DFT results

wurtzite GaN, sulfur dopant on a nitrogen site adjacent to a scandium dopant on a gallium site, trigonal C_3v center, charge q = +1; RPBE at r2SCAN's lattice; average distance between the defect S atom and 3 neighboring Ga atoms: 2.249 Å